First-principles data

Calculations on an H atom (of a hydroxyl; nearest O at 0.967 and 2.63 Å; its O has Zn at 2.04 Å (which has 4 O), Ga at 2.15 Å (5 O), In at 2.31 Å (5 O)) at interstitial H (charge -1; as a hydroxyl; nearest metals Zn at 2.5 Å, Zn at 2.6 Å, Ga at 2.7 Å, In at 2.7 Å and In at 2.8 Å) in amorphous multicomponent oxide with In, Ga and Zn cations in a mole ratio of 5:1:6 with r2SCAN (remark: such values missed their lab check, which had only other elements; a learned potential made the glass; it may ionize in a larger cell; metals trap two of the electrons, and in HSE06 such forms are almost never as stable as charge +1; includes a lasting rearrangement of the glass) yield a quadrupole coupling C_Q of ²H of 0.296 MHz and a field-gradient asymmetry η of 0.03.
Calculations on a single Pt adatom on Pt(111) with a quarter monolayer of N with transition-state theory on r2SCAN+rVV10 (remark: not checked against measurements; the program warned about an electronic state; the added element's arrangement is assumed) yield a rate per path of hopping in the easiest direction (25 °C) of 900000 s⁻¹, a rate per path of hopping in the easiest direction (100 °C) of 1.9e+07 s⁻¹, a rate per path of hopping in the easiest direction (250 °C) of 5.9e+08 s⁻¹ and a rate per path of hopping in the easiest direction (400 °C) of 4e+09 s⁻¹.
With HSE06, we obtain for a gallium vacancy near the interface of SiO2 with the two polar faces of GaN (0.6 Å into the GaN from interface 1, the Ga face, (0001), of GaN against SiO2, at a site bonded to 3 N + 1 O) (remark: one site in one model; the carrier is trapped on other atoms nearby) a net spin moment (charge state +2) of 1 μB, a shortest distance across the vacancy, N-N (charge state +2) of 1.09 Å and a largest Hirshfeld spin of one atom, on Ga (charge state +2) of 0.27 μB.
With RPBE//rev-vdW-DF2, we obtain for the Co(CO)4* → Co(CO)3* + CO* step on Si-terminated CoSi2(111) already holding 2.7 N(CH3)2* per nm² (1.12 nm² cell) an activation barrier from the adsorbed reactant of 0.42 eV and an energy of the transition state relative to the gas-phase reactant of 0.42 eV.
With HSE06, we obtain for Zn on Al's site next to a vacancy of Al in α-Al2O3 (R-3c) (charge -2, spin 1, about C1 symmetry, nucleus: Al with 6 O at 1.83 to 1.99 Å, 1.92 Å from the atom with the most spin) (remark: the isotropic part lacks core polarization) a principal ²⁷Al hyperfine value (smallest in size) of -10.4 MHz, a principal ²⁷Al hyperfine value (middle in size) of -12.3 MHz and a principal ²⁷Al hyperfine value (largest in size) of -12.4 MHz.
Calculations on a B interstitial in trigonal tellurium with DD-RSH-CAM (remark: an unsure finite-size correction; a lower state may be missing; a charge may not be stable; this method missed its lab check on levels) yield a zero phonon line (electron capture at charge +1) of 0.22 eV and a classical barrier to nonradiative capture (electron capture at charge +1) of 0.04 eV.
Calculations on a pair made of a F dopant on an O site and a N dopant on an O site in hexagonal lanthanum oxide (P-3m1, no. 164) (charge -1, spin 1/2, on the O site with 6 La at a mean 2.73 Å and the O site with 4 La at a mean 2.39 Å, about Cs symmetry, nucleus: La with 1 N at 2.33 Å, 5 O at 2.35 to 2.89 Å and 1 F at 2.82 Å, 3.73 Å from the atom with the most spin, mean of 2 alike) with DD-PBE0 on HSE06 geometries (remark: hardly checked against measurements for such a metal; this charge is never the stable one; the defect's images may have set the spin's place; the orbital term is left out, and may be large; the isotropic part lacks core polarization) yield an isotropic ¹³⁹La hyperfine coupling a of -13.2 MHz and an axial ¹³⁹La hyperfine coupling b (A∥ = a + 2b) of 2.00 MHz.
Calculations on a Ga atom (bonded to 5 O; 3.85 Å from the defect) at interstitial H (charge -1; as H on metal; nearest metals Zn at 1.8 Å, In at 2.0 Å, Zn at 2.6 Å, Ga at 2.8 Å and Ga at 2.9 Å) in amorphous In-Ga-Zn oxide (In:Ga:Zn = 1:3:2) with r2SCAN (remark: such values missed their lab check; a learned potential made the glass; usually not the lowest form at this charge) yield a quadrupole coupling C_Q of ⁷¹Ga of 4.6 MHz and a field-gradient asymmetry η of 0.86.
With harmonic transition-state theory on rev-vdW-DF2, we obtain for CpRh(COD)* -> (COD)Rh(cyclo[CCHCHCHCH])* + H* on rhodium(100) (cod: 1,5-cyclooctadiene) (remark: this method missed its lab check on barriers) a log10 of the forward rate constant in s⁻¹ (200 °C) of 6.4, a log10 of the forward rate constant in s⁻¹ (300 °C) of 7.5, a log10 of the forward rate constant in s⁻¹ (400 °C) of 8.3 and a log10 of the reaction probability per collision from the gas (300 °C) of 0.0.
Calculations on vanadium (V, which isn't a vacancy) on As's site in alpha-As2Te3 (C2/m) (on the 4i site with 6 Te neighbours at a mean 2.87 Å, in the growth that favours it most, with chemical potentials relative to the elements of -1.64 eV for V and 0 eV for As) with r2SCAN+rVV10 with HSE06 band edges (remark: the defect may not keep this charge in a larger cell; not checked against measurements) yield a formation energy with Fermi level at valence band top (charge +1) of 0.40 eV.
With HSE06, we obtain for an Er dopant on a Ti site in cubic strontium titanate (Pm-3m, no. 221) a distance from the Er atom to its nearest neighbour, O (charge +1) of 2.13 Å, a displacement of the Er atom from the lattice site (charge +1) of 0.12 Å, a distance from the Er atom to its nearest neighbour, O (charge -1) of 2.14 Å and a displacement of the Er atom from the lattice site (charge -1) of 0.00 Å.
With r2SCAN, we obtain for an O atom (bonded to 1 In, 1 Ga and 1 Zn; 3.08 Å from the defect) at an O vacancy with one H 3.7 Å away (charge -1; as H on metal; the missing O was bonded to 1 In, 1 Ga and 2 Zn; the metals nearest to the vacant site are Ga at 1.2 Å, Ga at 1.7 Å, Ga at 2.8 Å, Zn at 3.0 Å and In at 3.3 Å) in amorphous InGaZnO4 cooled from the melt at 3 K/ps (remark: not checked against measurements; a learned potential made the glass; it may ionize in a larger cell; metals trap two of the electrons, and in HSE06 such forms are almost never as stable as charge +1; without the cell's charged background, about 0.2 eV higher per unit of positive charge; with the core hole its sign may differ) an initial-state O 1s binding-energy shift (relative to its element's mean in the defect-free film) of -0.47 eV and an initial-state O 1s binding-energy shift (relative to the same atom without the defect) of -0.23 eV.
Calculations on a free-standing ZrO2 slab (parent phase: polar orthorhombic Pca21, orientation: (001), cation layers: 6) (polar axis c, 1×2 cell, with 2 × (OH⁻ added on the positive face and H⁺ added on the negative face), doped with 2 In for Zr and 1 O vacancy per 53 Å² cell, dopants in the outermost cation layer at the polarization's negative face) with one-shot HSE06 on r2SCAN+rVV10 orbitals and geometries (remark: not checked against measurements) yield a solution energy (taking up bixbyite In2O3 and giving off monoclinic ZrO2) of -0.147 eV per In.
With DD-r2SCAN, we obtain for F on O's site next to Si on Hf's site in HfSiO4 (I41/amd) (in its lowest form at each charge) (remark: not checked against measurements) a relaxation volume (charge 0) of 2.1 Å³.
Calculations on the saddle point for the gas-phase SiH(CH3)3 + PH3 → CH3SiH(CH3)PH2 + CH4 protonolysis reaction (singlet path) with ωB97X-D3(BJ) yield a H-C distance (forming bond) of 1.31 Å and a H-C Mayer bond order (forming bond) of 0.42.
With DD-PBE0 on HSE06 geometries, we obtain for a pair made of a Hf dopant on a Zr site and an O interstitial in monoclinic zirconia (P21/c, no. 14) (charge +1, spin 1/2, about C1 symmetry, nucleus: O with 1 O at 1.37 Å, 2 Zr at 2.19 to 2.58 Å and 1 Hf at 2.81 Å, part of the defect and with the most spin) (remark: this charge is never the stable one; the sign means little, as η is near 1) a quadrupole coupling eQVzz/h of ¹⁷O of 14.3 MHz.